First-principles data

Within r2SCAN, Ta₂CrIr (P4/mmm) (at p = 4 GPa) is found to have a min. optical phonon freq. at Γ (imag. as negative) of 112.8 cm-1.